[r²SCAN] low-density non-crystalline InGaZnO₄ (mass density 4.75 g/cm³), Ga atom (neighbours O at 1.82, 1.86, 1.87 and 1.87 Å; nearest metal Ga at 2.85 Å; 4.71 Å from the defect) at an O vacancy (charge +1; the missing O was bonded to 1 In, 1 Ga and 1 Zn; nearest metals Zn at 1.9 Å, In at 2.1 Å, Ga at 2.1 Å, Ga at 3.1 Å and Zn at 3.7 Å) (remark: a learned potential made the glass; this form is never the stable one in HSE06): s-channel spin population in the atom's projector augmented-wave sphere = 0.002 electrons, p spin population ρ_p inside the atom's PAW sphere = 0.003 electrons, d-orbital spin population in the atom's PAW sphere = 0.002 electrons